Simulation summary

formula; space group; case; method; result
RuAsSe; P2_1/c; -; r2SCAN; formation energy -0.5 eV/atom
Pd5InSe2; I4/mmm; (001) surface; r²SCAN+rVV10; E_surf 0.3 J m⁻²
Pr2HoSi2 (praseodymium holmium silicide); P4/mbm; -; r2SCAN; mean formation energy of a set of vacancies 1.87 eV
intermetallic FePd8; I4/mmm; (301)-oriented surface; PET-MAD; adsorption energy of intact CH4 from a machine-learned potential, with geometries optimized by the same potential -0.29 eV